When tantalum molybdenum nitride (TaMoN2) in P63/mmc ((10-10) in-plane biaxial strain of -0.75%) is calculated with PBE, the calculated band gap is 0.0 eV. We ran WC on the Ru-Mn compound RuMn in Pm-3m and found that its volume is 13 Å³/atom. When barium palladium antimonide (BaPd2Sb2) in P4/mmm is calculated with LDA (remark: doubtful: it includes the strain energy of another functional's geometry), the formation energy is -0.7 eV/atom. When Ge2O8SiZr in Cmmm ((001) in-plane biaxial strain of -1.6%) is calculated with PBEsol, the longest distance from Ge to its first shell of neighbours is 1.939 Å and the strain normal to the (001) plane is 1.047 %.